Simulation summary

Task: estimate the DFT (r2SCAN) result for C3 O8 Sc10 [P-1, No. 2].
Answer: crystal density 4.08 g/cm3, formation energy with respect to competing phases 28 meV atom⁻¹, energy of cohesion 6.85 eV per atom and DOS(EF) 0.16 per eV per atom

Q: What does DFT (r2SCAN) give for Ca3CuAu6Ge4 [Imm2]?
A: The crystal density is 10.08 g/cm3, the formation energy with respect to competing phases is 22 meV atom⁻¹, the energy of cohesion is 3.81 eV per atom and the DOS(EF) is 0.32 per eV per atom.

Task: estimate the r2SCAN+rVV10 result for Ta2 Te1 [P4/nmm, No. 129].
Answer: crystal density 12.58 g/cm3, formation energy with respect to competing phases 2 meV atom⁻¹, energy of cohesion 6.65 eV per atom and DOS(EF) 0.82 per eV per atom

Q: What does DFT (r2SCAN) give for Cd4 Se1 Te3 [P6₃mc, No. 186]?
A: The crystal density is 5.64 g/cm3, the formation energy with respect to competing phases is 9 meV atom⁻¹ and the energy of cohesion is 2.31 eV per atom.

Q: What does LAK give for Be7 Mg1 P16 Si8 [P-4, No. 81]?
A: The crystal density is 2.40 g/cm3 and the formation energy with respect to competing phases is 26 meV atom⁻¹.

Q: What does DFT (r2SCAN) give for CuAlGe2N4 [Pc]?
A: The crystal density is 5.54 g/cm3, the formation energy with respect to competing phases is 61 meV atom⁻¹ and the energy of cohesion is 4.74 eV per atom.

Task: estimate the DFT (r2SCAN) result for Mn18 Sc3 Sn19 [Cm, No. 8].
Answer: crystal density 6.88 g/cm3, formation energy with respect to competing phases 79 meV atom⁻¹, energy of cohesion 3.38 eV per atom and DOS(EF) 0.69 per eV per atom

Task: estimate the hybrid DFT (HSE06) result for As2 Rh1 Ru1 [Pmc2₁, No. 26].
Answer: crystal density 9.74 g/cm3 and formation energy with respect to competing phases -14 meV atom⁻¹

Q: What does r2SCAN+rVV10 give for As1 Cd7 Gd1 Se8 Te7 Zn8 [R3m, No. 160]?
A: The crystal density is 5.64 g/cm3, the formation energy with respect to competing phases is 69 meV atom⁻¹ and the energy of cohesion is 2.85 eV per atom.

Q: What does r2SCAN+rVV10 give for Mo1 S8 W3 [P-6m2, No. 187]?
A: The crystal density is 6.91 g/cm3, the formation energy with respect to competing phases is 0 meV atom⁻¹ and the energy of cohesion is 5.59 eV per atom.

Q: What does DFT (r2SCAN) give for CaAlCrO4 [P21/m]?
A: The crystal density is 4.01 g/cm3, the formation energy with respect to competing phases is 19 meV atom⁻¹ and the energy of cohesion is 5.94 eV per atom.

Q: What does DFT (r2SCAN) give for Ni6 Si2 Zr3 [Im-3m, No. 229]?
A: The crystal density is 7.55 g/cm3, the formation energy with respect to competing phases is 9 meV atom⁻¹, the energy of cohesion is 5.62 eV per atom and the DOS(EF) is 0.78 per eV per atom.

Q: What does r2SCAN+rVV10 give for Cu3 Mg2 O6 Sb1 [C2/m, No. 12]?
A: The crystal density is 5.40 g/cm3, the formation energy with respect to competing phases is -11 meV atom⁻¹ and the energy of cohesion is 4.73 eV per atom.

Q: What does DFT (r2SCAN) give for Au2 Cu1 Hg2 [I4/mmm, No. 139]?
A: The crystal density is 14.91 g/cm3.

Task: estimate the r2SCAN+rVV10 result for Ba7Ti8O24 [Pm-3m].
Answer: crystal density 5.73 g/cm3, energy of cohesion 6.47 eV per atom and DOS(EF) 0.318 per eV per atom

Task: estimate the r2SCAN+rVV10 result for Al4 Ge3 O24 Sb4 Si1 [Pmm2, No. 25].
Answer: crystal density 5.83 g/cm3, formation energy with respect to competing phases 24 meV atom⁻¹ and energy of cohesion 5.40 eV per atom

Q: What does DFT (r2SCAN) give for B5 C2 N3 Sr1 [Cmcm, No. 63]?
A: The crystal density is 2.45 g/cm3, the formation energy with respect to competing phases is 30 meV atom⁻¹ and the energy of cohesion is 6.56 eV per atom.

Task: estimate the DFT (r2SCAN) result for ScB13C [Ima2].
Answer: crystal density 2.88 g/cm3, formation energy with respect to competing phases -50 meV atom⁻¹ and energy of cohesion 6.43 eV per atom

Task: estimate the DFT (r2SCAN) result for Al1 C1 Li1 [F-43m, No. 216].
Answer: crystal density 2.60 g/cm3, formation energy with respect to competing phases 30 meV atom⁻¹ and energy of cohesion 4.46 eV per atom

Task: estimate the DFT (PBEsol) result for Pt6 Sn1 Sr2 [Fm-3m, No. 225].
Answer: crystal density 13.34 g/cm3, formation energy with respect to competing phases 257 meV atom⁻¹ and DOS(EF) 0.37 per eV per atom

Task: estimate the DFT (r2SCAN) result for PdZn2 [P6222].
Answer: crystal density 9.36 g/cm3, energy of cohesion 2.77 eV per atom and DOS(EF) 0.312 per eV per atom

Task: estimate the DFT (r2SCAN) result for N10 Si2 Ta2 Ti5 [R-3m, No. 166] (no spin).
Answer: crystal density 6.93 g/cm3, energy of cohesion 6.68 eV per atom and DOS(EF) 0.204 per eV per atom

Measurements on Mg2SiO4 (Fd-3m) find a density of 3.559 g/cm³ (ringwoodite (γ), single crystal).
Q: What does r2SCAN+rVV10 give for ringwoodite (magnesium orthosilicate)?
A: The crystal density is 3.59 g/cm3, the formation energy with respect to competing phases is 45 meV atom⁻¹ and the energy of cohesion is 5.92 eV per atom.

Task: estimate the DFT (r2SCAN) result for Ge1 Na4 Nb2 O12 Te1 [C2/m, No. 12].
Answer: crystal density 4.21 g/cm3, formation energy with respect to competing phases 98 meV atom⁻¹ and energy of cohesion 4.99 eV per atom